bare Mo(110) versus amorphous Si3N4 with surface densities of 4.3 nm⁻² NH2 and 4.3 nm⁻² NH, initial uptake of MoCl5 after the inhibitor pyrrole (100 Pa; a layer with a one-molecule gap in each cell wherever it stays), precursor at 10 Pa
functional: transition-state theory on r2SCAN+rVV10 (no better than guessing on published processes)
remark: this method missed its lab check on sticking probabilities; first steps on ideal surfaces, not a film's selectivity; one patch of a glass that a learned potential made; the slab has a lower form; this approach missed its lab check on selectivity; uptake on Mo(110) is rough; uptake on Si3N4 is rough
log10 uptake rate on Mo(110) minus log10 uptake rate on Si3N4 at 250 °C: 0.0
log10 uptake rate on Mo(110) minus log10 uptake rate on Si3N4 at 400 °C: 0.1
log10 uptake rate on Mo(110) minus log10 uptake rate on Si3N4 at 550 °C: 0.5